Simulation summary

## titanium tetrachloride (TiCl<sub>4</sub>) (P2/c, no. 13)
PBE+D3(BJ) results
mean shortest distance from Cl to any other atom: 2.273 Å